First-principles data

compound, space group, case, theory, remark, result
low-density amorphous structure of InGaZnO4 at 5.53 grams per cubic centimetre, -, "O atom (bonded to 1 In, 1 Ga and 1 Zn; 2.79 Å from the defect) at an O vacancy holding one H (charge +1; as H on metal; the missing O was bonded to 3 In and 1 Ga; nearest metals Ga at 1.9 Å, In at 2.2 Å, In at 2.4 Å, In at 2.6 Å and Zn at 3.3 Å)", DFT-r2SCAN, "such values missed their lab check; a learned potential made the glass; includes a lasting rearrangement of the glass; the sign means little, as η is near 1", quadrupole coupling C_Q of ¹⁷O -4.89 MHz; field-gradient asymmetry η 0.99
monoclinic HfO2, P21/c, "Se on O's site, on the O site with 4 Hf neighbours at a mean 2.20 Å, net spin 0 μB at charge +6 and 1 μB at charge +5, in a metastable form at charge +6", HISS, "it has rearranged away from the named sites; one charge is never the lowest (negative U); an unsure charge correction; other motions may carry the capture; the carrier changes its orbital on the way; one vibration describes it poorly; such barriers missed their lab check, and real ones can be far lower", Marcus capture barrier (electron capture at charge +6) 0.61 eV